DFT results

crystal; symmetry; case; theory; remark; log10 of the solubility in Ar atoms per host atom (100 °C); log10 of the solubility in Ar atoms per host atom (400 °C); log10 of the solubility in Ar atoms per host atom (800 °C)
intermetallic Ni2Al3; P-3m1; Ar interstitial, under 1 bar of Ar, if no compound forms; RPBE on rescaled r2SCAN geometries; not checked against measurements; -95.9; -56.1; -37.6